When the (001) face of Sb(SO$_4$)F$_3$ in P2$_1$2$_1$2$_1$ is calculated with r²SCAN (remark: on (001), next to O and Sb), the final-state energy for H$_2$ dissociation onto adjacent sites (r2SCAN) is -1.01 eV. We ran r²SCAN on the (111) face of ZrSn$_2$ in Fddd and found that its E$_{vac}$ − E$_F$ is 4.23 eV. When Cs2CoO3 in Cmce is calculated with r2SCAN+U, the compression modulus is 31 GPa. We ran the study of a defect in HSE06 (with r2SCAN's lattice and size correction) on substitutional W on the Ho site (WHo) in KHoO$_2$ in R$\bar{3}$m (remark: 4f levels left out) and found that its E$_C$ − E$_D$ (HSE06) is 1.79 eV and its ionisation energy of the defect's deepest level with respect to the nearer band edge (HSE06) is 2.42 eV. When Ti2SnN in P63/mmc is calculated with r²SCAN, the calculated bandgap is 0.00 eV. We ran r²SCAN on Ir3Al4 in R-3m and found that its enthalpy of formation is -0.92 eV per atom. Measurements on AgGaTe2 (I-42d) find a density of 6.05 g/cm³ (chalcopyrite, X-ray) and a cohesive energy of 2.81 eV per atom (heat of atomization). We ran r2SCAN+rVV10 on silver gallium telluride in I$\bar{4}$2d and found that its crystallographic density D$_x$ is 5.96 g/cc, its formation energy with respect to competing phases is -25 meV atom⁻¹ and its cohesion energy is 3.10 eV per atom. When K$_3$La(PO$_4$)$_2$ in P2$_1$/m is calculated with r2SCAN, with faces that a learned potential relaxed and DFT didn't, the 5 nm particle formation energy from slabs optimized with a machine learning potential rather than DFT is -2.747 eV per atom.